Computed values

crystal, case, theory, remark, result
"thermal ALD of RuAl on Al/Ru-terminated RuAl(110) from RuCl4, then AlH3(N(CH3)3)", "doses: 10 Pa for 2 s then 100 Pa for 10 s, with 5 s purges", a mean-field microkinetic model on rev-vdW-DF2 (worse than guessing on published processes), "this model missed its lab check; growth from the precursor alone may be false; some by-products' volatility is assumed; by-products leave only because the model's crowding weakens their binding; unlimited, CVD-like growth from an endless supply of gas, off the film's composition, with solid C favoured; the amount may depend on the film's assumed reach; the co-reactant alone keeps depositing its own metal; the outcome rests on a by-product's vapour pressure, which is very unsure", net growth per cycle of aluminum at a deposition temperature of 400 °C 1.1e+07 atoms/nm²; net growth per cycle of ruthenium at a deposition temperature of 400 °C 30 atoms/nm²
"thermal ALD of CuAl2 on Al/Cu-terminated θ-CuAl2(101) from [Cu(Me-amd)]2, then Al(CH3)2Cl, then H2", "doses: 10 Pa for 2 s then 100 Pa for 10 s then 100 Pa for 10 s, with 5 s purges, Me-amd: N,N'-dimethylacetamidinate", a mean-field microkinetic model on RPBE//rev-vdW-DF2 (worse than guessing on published processes), "this model missed its lab check; growth from the precursor alone may be false; the precursor already loosens a ligand as it lands; the model has no sink for the precursor's carbon, so any that stays limits growth; saturation is unsure, as dense layers rebuild the surface; no growth of CuAl2, with solid C favoured; that may be false, as this functional puts deposition too far uphill", net growth per cycle of aluminum at a deposition temperature of 100 °C 0.00 atoms/nm²; net growth per cycle of copper at a deposition temperature of 100 °C 0.00 atoms/nm²; net growth per cycle of aluminum at a deposition temperature of 200 °C 0.00 atoms/nm²; net growth per cycle of copper at a deposition temperature of 200 °C 0.14 atoms/nm²
"thermal ALD of ZrAl3 on Al-terminated D023-ZrAl3(110) from ZrCl4, then AlH3(N(CH3)3)", "doses: 10 Pa for 2 s then 100 Pa for 10 s, with 5 s purges", a mean-field microkinetic model on optB88-vdW//rev-vdW-DF2 (worse than guessing on published processes), this model missed its lab check; some by-products' volatility is assumed; the cycles deposit an excess of the co-reactant's metal; the co-reactant alone keeps depositing its own metal, net growth per cycle of aluminum at a deposition temperature of 100 °C 3600 atoms/nm²; net growth per cycle of zirconium at a deposition temperature of 100 °C 0.00 atoms/nm²
thermal Ni2Al3 ALD on Al-terminated Ni2Al3(10-11) with the amidinate precursor Ni(Me-amd)2 followed in turn by the co-reactants AlI3 and H2, "doses: 10 Pa for 2 s then 100 Pa for 10 s then 100 Pa for 10 s, with 5 s purges, Me-amd: N,N'-dimethylacetamidinate", a mean-field microkinetic model on optB88-vdW//rev-vdW-DF2 (worse than guessing on published processes), "this model missed its lab check; growth from the precursor alone may be false; the precursor already loosens a ligand as it lands; the model has no sink for the precursor's carbon, so any that stays limits growth; saturation is unsure, as dense layers rebuild the surface; self-limited growth, off the film's composition, with solid C favoured; not yet steady", net growth per cycle of aluminum at a deposition temperature of 300 °C 0.00 atoms/nm²; net growth per cycle of nickel at a deposition temperature of 300 °C 0.15 atoms/nm²
"thermal ALD of Al3Sc on Al/Sc-terminated Al3Sc(111) from Sc(Me-amd)Cp2, then AlH3(N(CH3)3)", "doses: 10 Pa for 2 s then 100 Pa for 10 s, with 5 s purges, Me-amd: N,N'-dimethylacetamidinate", a mean-field microkinetic model on rev-vdW-DF2 (worse than guessing on published processes), "this model missed its lab check; the model has no sink for the precursor's carbon, so any that stays limits growth; saturation is unsure, as dense layers rebuild the surface; the cycles deposit an excess of the co-reactant's metal, with solid AlN favoured; not yet steady", net growth per cycle of aluminum at a deposition temperature of 300 °C 2.8 atoms/nm²; net growth per cycle of scandium at a deposition temperature of 300 °C 0.00 atoms/nm²
three-step Ni(CO)4/Al(N(CH3)2)3/H2 thermal ALD process for NiAl on Al-terminated NiAl(100), "doses: 10 Pa for 2 s then 100 Pa for 10 s then 100 Pa for 10 s, with 5 s purges", a mean-field microkinetic model on r2SCAN+rVV10//rev-vdW-DF2 (worse than guessing on published processes), "this model missed its lab check; growth from the precursor alone may be false; the model has no sink for the precursor's carbon, so any that stays limits growth; saturation is unsure, as dense layers rebuild the surface; unlimited, CVD-like growth from an endless supply of gas, off the film's composition, with solid C favoured; the precursor alone deposits more if its residues can form a compound", net growth per cycle of aluminum at a deposition temperature of 300 °C 49 atoms/nm²; net growth per cycle of nickel at a deposition temperature of 300 °C 26 atoms/nm²